Calculated properties

gas-phase reaction Nb(OEt)5 → Nb(OH)(OEt)4 + C2H4 by transition-state theory on CCSD(T)//PBE0-D3(BJ) (remark: not checked against measurements) -> log10(k∞/s⁻¹) at 200 °C -15.0, log10(k∞/s⁻¹) at 300 °C -9.9, log10(k∞/s⁻¹) at 400 °C -6.4
gas-phase reaction SnH3(OSiMe3) → SnH2 + SiMe3(OH) by transition-state theory on ωB97M(2)//PBE0-D3(BJ) (remark: not checked against measurements) -> log10(k∞/s⁻¹) at 200 °C -10.5, log10(k∞/s⁻¹) at 300 °C -6.3, log10(k∞/s⁻¹) at 400 °C -3.4
gas-phase reaction PH2(NEtMe) → PH + HNEtMe by transition-state theory on ωB97M-V//PBE0-D3(BJ) (remark: not checked against measurements; the saddle lies below the separated products; the products need a change of spin) -> log10(k∞/s⁻¹) at 200 °C -10.9, log10(k∞/s⁻¹) at 300 °C -6.7, log10(k∞/s⁻¹) at 400 °C -3.7
gas-phase reaction Zr(NHEt)(NMe2)3 → Zr(NH2)(NMe2)3 + C2H4 by transition-state theory on ωB97M-V//PBE0-D3(BJ) (remark: not checked against measurements) -> log10(k∞/s⁻¹) at 200 °C -17.0, log10(k∞/s⁻¹) at 300 °C -11.7, log10(k∞/s⁻¹) at 400 °C -8.0
gas-phase reaction Cd(NMe2)2 → CdH(NMe2) + MeN=CH2 by transition-state theory on PBE0-D3(BJ) (remark: not checked against measurements) -> log10(k∞/s⁻¹) at 200 °C -6.0, log10(k∞/s⁻¹) at 300 °C -2.6, log10(k∞/s⁻¹) at 400 °C -0.2
the gas-phase reaction SbH2(OtBu) → SbH2(OH) + Me2C=CH2 by transition-state theory on PBE0-D3(BJ) (remark: not checked against measurements) -> log10(k∞/s⁻¹) at 200 °C -11.1, log10(k∞/s⁻¹) at 300 °C -6.8, log10(k∞/s⁻¹) at 400 °C -3.7
gas-phase reaction SnEt2 → SnHEt + C2H4 by transition-state theory on CCSD(T)//PBE0-D3(BJ) (remark: not checked against measurements; the saddle lies below the separated products) -> log10(k∞/s⁻¹) at 200 °C 3.4, log10(k∞/s⁻¹) at 300 °C 5.1, log10(k∞/s⁻¹) at 400 °C 6.4
the gas-phase reaction ZnHEt → ZnH2 + C2H4 by transition-state theory on r2SCAN-D4//PBE0-D3(BJ) (remark: not checked against measurements) -> log10(k∞/s⁻¹) at 200 °C -5.9, log10(k∞/s⁻¹) at 300 °C -2.6, log10(k∞/s⁻¹) at 400 °C -0.3